Computed values

LDA gives a single layer of NbOI2-type NbOCl2 (at -2% strain along the halogen-bridged axis with the other axis held, relaxed from a polar start) (remark: not checked against measurements) a lattice constant along the metal-oxygen chain axis of 3.821 Å, a lattice constant along the halogen-bridged axis of 6.459 Å, a distance between the top and bottom atomic planes of 3.87 Å, a metal dimerization (long minus short metal-metal distance across the halogen bridges) of 0.706 Å, a 2D polarization (in-plane) of 89 pC/m and an effective charge from the dipole moment per metal atom divided by its polar displacement of 10.7 e.